Calculated properties

According to r²SCAN+D3(BJ)-ATM+SOC, Pt2Cu5Ag (I4/mmm) (remark: doubtful: the cell and its end members may not have kept one structure) has an energy of mixing from PtCu3 and PtAg3 in the Pm-3m structure of 55.94 meV/atom.
According to PET-OMAD-S (machine-learned potential), Pt₂Cu₃Ag₃ (No. 69) (remark: doubtful: the cell and its end members may not have kept one structure) has an energy of mixing from PtCu3 and PtAg3 in the Pm-3m structure of 67.71 meV/atom.